First-principles data

Formula  System  Theory  Remark  Result
bare (110) face of tungsten  reaction WOCl4 → WOCl3* + Cl* at a full inhibitor layer of aniline (bound by aniline → C6H6N* + ½ H2; 2.7 per nm²), less one molecule per cell,, simulation cell cross-section 1.48 nm²  r2SCAN+rVV10  an unconfirmed saddle  qB(reacting Cl, TS) from Bader charge analysis -0.63 e
bare (0001) face of ruthenium  reaction Ru(tmm)(CO)3 → C7H5O3Ru* + H* (by C-H scission; Ru(tmm)(CO)3 = tricarbonyl(trimethylenemethane)ruthenium) at a full inhibitor layer of 1-octanethiol (bound by OctSH → C8H17S* + ½ H2; 5.7 per nm²), less one molecule per cell,, surface cell area 1.57 nm², p = 10 Pa  transition-state theory on optB88-vdW//r2SCAN+rVV10  not checked against measurements; a higher saddle may lie on the way; assumes that the H is carried off; from a constrained structure, not a true saddle; the inhibitors move aside, over an unknown barrier; the reference layer relaxed to a lower form; the top may be a constrained point on the way into the layer; with estimated vibrations  lg(r_net / s⁻¹) per site, competing pathways excluded, T = 150 °C -14.1; lg(r_net / s⁻¹) per site, competing pathways excluded, T = 250 °C -11.8; lg(r_net / s⁻¹) per site, competing pathways excluded, T = 350 °C -10.1